In3AlSb2As2 (Pmm2) / r2SCANh / energy of mixing from In3AlAs4 and In3AlSb4 in the Pmm2 structure: 26.71 meV/atom